Within r²SCAN + T-matrix and Boltzmann transport, O on C's site in 3C-SiC [F-43m] (charge +1, 1 unpaired electron, no free-carrier scattering, 1e20 defects/cm³) (remark: this method missed its lab check on dopants that give free carriers; the defect's scattering is probably a little low; leaves out scattering by the defect's spin or reorientation) is found to have a lattice thermal conductivity at 300 K (with only the defect's force-constant change) of 253 W/(m K).
Within ωB97X-D3(BJ), gaseous NbF2Cl2⁺ (singlet, cation of: dichlorodifluoroniobium) is found to have a Nb-F distance (center to ligand) of 1.794 Å, a Nb-Cl distance (center to ligand) of 2.183 Å, a Cl-Nb-Cl angle of 109 degrees, a Cl-Nb-F angle of 109 degrees and a F-Nb-F angle of 111 degrees.